Calculated properties

## H3BOF4 (P-1), at 6 GPa
rVV10 results
remark: without LO-TO splitting
top optical phonon: 3169 cm⁻¹